DFT results

compound & system & theory & remark & result \\
\hline
Al–ligand bond cleavage on Al-terminated NiAl(100) (Al(N(CH3)2)Cl* → AlCl* + N(CH3)2*) & - & RPBE//rev-vdW-DF2 & - & activation barrier from the adsorbed reactant 0.78 eV \\
reaction Rh(MeCp)(chd)* → Rh(chd)* + (MeCp)* on Rh(111) precovered with 5.7 NH per nm² & 1.57 nm² cell, chd: 1,3-cyclohexadiene & r2SCAN+rVV10//rev-vdW-DF2 & the same calculation in rev-vdW-DF2 missed its lab check on clean surfaces' barriers; the barrier may be far too high, as the path may not begin at the reactant's lowest pose; DFT didn't follow the whole path; the slab's lower magnetic state isn't used & activation barrier from the adsorbed reactant 1.42 eV; energy of the transition state relative to the gas-phase reactant 0.38 eV \\
decomposition of SiH2I2* to SiH2I* + I* over silicon-terminated Mo3Si(110) with preadsorbed oxygen (17.0 atoms/nm²) & 1.35 nm² of surface per periodic cell & optB88-vdW//rev-vdW-DF2 & the same calculation in rev-vdW-DF2 missed its lab check on clean surfaces' barriers; the surface itself rearranges; the layer rearranges into a lower form than its reference; it may split as it lands; the layer has a lower arrangement that the search missed; counts from the reactant's rearranged layer; the top may be too high, as its layer is in a higher form than the reactant's; the search may have missed a lower arrangement of the layer; may include a further rebuilding of the surface; only an estimate, as no saddle converged & activation barrier from the adsorbed reactant 1.30 eV \\
step HBr* → Br* + H* on the Al-terminated Al3Ta(110) surface with a Br precoverage of 7.2 nm⁻² & 1.4 nm² of surface per periodic cell & rev-vdW-DF2 & this method missed its lab check on clean surfaces' barriers; the surface itself rearranges; the layer has a lower arrangement that the search missed; may include a further rebuilding of the surface; the saddle is mainly another motion than the bond's breaking & activation barrier from the adsorbed reactant 0.30 eV \\
the reaction (CH3)2NNH2* → CH3N(CH2)NH2* + H* on Ru(0001) precovered with 1.9 (Cp) per nm² & 1.59 nm² cell & rev-vdW-DF2 & this method missed its lab check on clean surfaces' barriers & activation barrier from the adsorbed reactant 0.66 eV \\
CNC(CH3)NC(ads) → CNC(CH2)NC(ads) + H(ads) on the Ni(111) surface & - & optB88-vdW//rev-vdW-DF2 & the same calculation in rev-vdW-DF2 missed its lab check & activation barrier from the adsorbed reactant 1.74 eV \\
Rh(CH2CHCH2)(CH2CHCH)* → Rh(CH2CHCH2)* + CH2CHCH* on the Al/Rh-terminated RhAl(110) surface with 11.9 preadsorbed Al atoms/nm² & 1.01 nm² of surface per periodic cell & r2SCAN+rVV10//rev-vdW-DF2 & the same calculation in rev-vdW-DF2 missed its lab check on clean surfaces' barriers; DFT didn't follow the whole path & activation barrier from the adsorbed reactant 0.34 eV; reverse activation barrier from the separately adsorbed products 1.84 eV \\
the reaction Al(Me-amd)(CH3)2* → Al(CH3)2* + Me-amd* on Co(0001) & Me-amd: N,N'-dimethylacetamidinate & r2SCAN+rVV10//rev-vdW-DF2 & the same calculation in rev-vdW-DF2 missed its lab check & activation barrier from the adsorbed reactant 0.27 eV; energy of the transition state relative to the gas-phase reactant -1.62 eV \\
SiIOCH(CH3)2* dissociation to SiOCH(CH3)2* and I* on C54-phase TiSi2(131) with mixed Si/Ti termination (indexed with a < b < c) & - & RPBE//rev-vdW-DF2 & - & activation barrier from the adsorbed reactant 0.00 eV \\
surface reaction Al(CH3)3I* → Al(CH3)3* + I* on aluminum-terminated D023-ZrAl3(110) & - & optB88-vdW//rev-vdW-DF2 & the same calculation in rev-vdW-DF2 missed its lab check; an adsorbate has partly split; only an estimate, as no saddle converged & activation barrier from the adsorbed reactant 0.13 eV \\
CH2CCHC(CH2)O* dissociation to CH2C(O)CHCCH* + H* on the RuAl(110) surface exposing both Al and Ru & - & r2SCAN+rVV10//rev-vdW-DF2 & the same calculation in rev-vdW-DF2 missed its lab check; the slab's lower magnetic state isn't used & activation barrier from the adsorbed reactant 0.19 eV \\
the reaction Mo(CH2CHCH2)Cp(CO)2* → Mo(CH2CHCH2)Cp(CO)* + CO* on Mo(321) precovered with 1.8 (Cp) per nm² & 1.67 nm² cell & rev-vdW-DF2 & this method missed its lab check on clean surfaces' barriers; an adsorbate's ring lies on the surface, and has nearly left its metal; it may split as it lands & activation barrier from the adsorbed reactant 0.48 eV \\
reaction Sc(Me-amd)3* → Sc(CH3NC(CH3)NCH2)(Me-amd)2* + H* on Al/Sc-terminated Al3Sc(111) precovered with 2.5 CH3CH(CH2)CH3 per nm² & 2.03 nm² cell, Me-amd: N,N'-dimethylacetamidinate & optB88-vdW//rev-vdW-DF2 & the same calculation in rev-vdW-DF2 missed its lab check on clean surfaces' barriers & activation barrier from the adsorbed reactant 1.00 eV; energy of the transition state relative to the gas-phase reactant -1.29 eV; energy of the transition state less that on the clean surface, both relative to the gas 0.52 eV \\
cleavage of CoH(PF3)4* into Co(PF3)4* + H* on a CoSi2(111) slab terminated by Si and pre-covered by 4.0 CH3 per nm² & 1.49 nm² of surface per periodic cell & r2SCAN+rVV10//rev-vdW-DF2 & the same calculation in rev-vdW-DF2 missed its lab check on clean surfaces' barriers; the saddle has no imaginary mode on a rigid slab & activation barrier from the adsorbed reactant 0.51 eV; energy of the transition state relative to the gas-phase reactant 0.07 eV; energy of the transition state less that on the clean surface, both relative to the gas -0.29 eV \\
reaction MoH2Cp2* → MoH2(Cp)* + (Cp)* on Si-terminated tetragonal MoSi2(112) precovered with 3.0 (Cp) per nm² & 1.65 nm² of surface per periodic cell & rev-vdW-DF2 & this method missed its lab check on clean surfaces' barriers; the saddle has no imaginary mode on a rigid slab; the search may have missed a lower arrangement of the layer; a lower path may have been missed; DFT didn't follow the whole path & activation barrier from the adsorbed reactant 1.89 eV; energy of the transition state relative to the gas-phase reactant 0.99 eV \\
decomposition of SiH2I2* to SiHI2* + H* over silicon-terminated NbSi2(10-12) with preadsorbed chlorine (9.1 atoms/nm²) & 1.53 nm² of surface per periodic cell & optB88-vdW//rev-vdW-DF2 & the same calculation in rev-vdW-DF2 missed its lab check on clean surfaces' barriers; the surface itself rearranges; the layer rearranges into a lower form than its reference; it may split as it lands; the layer has a lower arrangement that the search missed; counts from the reactant's rearranged layer; the top may be too high, as its layer is in a higher form than the reactant's; the search may have missed a lower arrangement of the layer; may include a further rebuilding of the surface & activation barrier from the adsorbed reactant 1.85 eV \\
reaction AlH(CH3)2* → AlH(CH3)* + CH3* on Al-terminated θ-CuAl2(001) precovered with 1.1 iPr-amd per nm² & 1.83 nm² cell, iPr-amd: N,N'-diisopropylacetamidinate & rev-vdW-DF2 & this method missed its lab check on clean surfaces' barriers & activation barrier from the adsorbed reactant 0.20 eV; reverse activation barrier from the separately adsorbed products 0.26 eV; energy of the transition state relative to the gas-phase reactant -1.35 eV \\
the reaction CH3OH* → CH3O* + H* on Ir(111) precovered with 2.5 Me-amd per nm² & 1.61 nm² cell, Me-amd: N,N'-dimethylacetamidinate & optB88-vdW//rev-vdW-DF2 & the same calculation in rev-vdW-DF2 missed its lab check on clean surfaces' barriers & activation barrier from the adsorbed reactant 0.74 eV; reverse activation barrier from the separately adsorbed products 0.57 eV \\
the reaction Mo(NH3)(PF3)2* → Mo(NH3)(PF3)* + PF3* on Mo/N-terminated β-Mo2N(001) & - & r2SCAN+rVV10//rev-vdW-DF2 & the same calculation in rev-vdW-DF2 missed its lab check; the path may rise further; only an estimate, as no saddle converged; further bonds break past the saddle; the top lies below the separated reactants or products & activation barrier from the adsorbed reactant 0.01 eV \\
decomposition of Si3H8* to SiH3SiH2SiH2* + H* on Co/Si-terminated CoSi(100) preloaded with 1.9 (Cp)/nm² & 1.56 nm² of surface per periodic cell & rev-vdW-DF2 & this method missed its lab check on clean surfaces' barriers; an adsorbate has partly split; an adsorbed state may be short-lived; it may split as it lands & activation barrier from the adsorbed reactant 0.27 eV \\
the reaction Si(CH3)3(OCH(CH2N(CH3)2)(CH3))* → dmap* + Si(CH3)3* on Cu(111) & dmap: 1-dimethylamino-2-propoxide & r2SCAN+rVV10//rev-vdW-DF2 & the same calculation in rev-vdW-DF2 missed its lab check & activation barrier from the adsorbed reactant 1.50 eV; energy of the transition state relative to the gas-phase reactant 0.25 eV \\
dissociation of adsorbed Al(N(CH3)2)2Cl into adsorbed Al(N(CH3)2)Cl and N(CH3)2 on Al-terminated Ni2Al3(10-11) & - & rev-vdW-DF2 & this method missed its lab check & activation barrier from the adsorbed reactant 0.93 eV; energy of the transition state relative to the gas-phase reactant -2.45 eV \\
reaction Ni(CH3CH(CH3)NCHCHNC(CH3)CH3)* → Ni* + CH3CH(CH3)NCHCHNC(CH3)CH3* on Ni/Si-terminated NiSi(010) (axes b < a < c) & - & r2SCAN+rVV10//rev-vdW-DF2 & the same calculation in rev-vdW-DF2 missed its lab check; only an estimate, as no saddle converged & activation barrier from the adsorbed reactant 1.28 eV \\
reaction Mo((CH3)3CN)2(N(CH3)2)* → Mo((CH3)3CN)(N(CH3)2)* + (CH3)3CN* on Si-terminated Mo5Si3(110) & - & optB88-vdW//rev-vdW-DF2 & the same calculation in rev-vdW-DF2 missed its lab check & activation barrier from the adsorbed reactant 0.18 eV \\